| Compound | Case | Functional | Remark | Result |
|---|---|---|---|---|
| pristine Ru(0001) | reaction Hf(NMe2)4 → C8H23HfN4* + H* (by C-H scission; Hf(NMe2)4 = tetrakis(dimethylamido)hafnium) at a full inhibitor layer of trimethoxy(propyl)silane (bound by Si(nPr)(OMe)3 → SiC6H15O3* + ½ H2; 1.9 per nm²), 1.57 nm² cell | r2SCAN+rVV10 | - | C–H distance between the reacting atoms in the transition state 1.68 Å; H–Ru distance between the reacting atoms in the transition state 1.70 Å; C–Ru distance between the reacting atoms in the transition state 2.45 Å |
| pristine W(110) | reaction HfCp(NMe2)3 → C11H22HfN3* + H* (by C-H scission; HfCp(NMe2)3 = (cyclopentadienyl)tris(dimethylamido)hafnium) at a full inhibitor layer of methanesulfonic acid (bound by MeSO3H → CH3SO3* + ½ H2; 6.1 per nm²), 1.48 nm² cell | r2SCAN+rVV10 | an inhibitor lifts off the surface, over an unknown barrier; an unconfirmed saddle; includes a rearrangement of the surface; the inhibitors move aside, over an unknown barrier | C–H distance between the reacting atoms in the transition state 1.73 Å; H–W distance between the reacting atoms in the transition state 3.31 Å; C–W distance between the reacting atoms in the transition state 3.62 Å |